Computed values

compound	theory	remark	ε_s
glassy zinc indium tungsten oxide (Zn₀.₅₄In₀.₂₆W₀.₂O₁.₅₃)	r²SCAN	a learned potential made the glass	15.4
glassy SiLaAlYON (24.7 at.% Si, 6.8 at.% La, 6.4 at.% Al, 2 at.% Y, 36.1 at.% O and 24.1 at.% N)	r²SCAN	a learned potential made the glass	11.5
glassy zinc silicon oxide (Zn₀.₇₁Si₀.₂₉O₁.₂₉)	r²SCAN	a learned potential made the glass	9.42